{"compound": "ScTaO4 (scandium tantalate)", "space_group": "I-4m2", "system": "+3% axial strain along [100] at fixed cross-section", "method": "PET-OMat-S (machine-learned potential)", "E(ε) − E(0) [meV per atom]": 12.74, "σ (uniaxial, tension positive) [GPa]": 9.719}
{"compound": "beta-InSe", "space_group": "P63/mmc", "method": "PET-OMAD-S+D3(BJ) (machine-learned potential)", "C44 [GPa]": 7.38}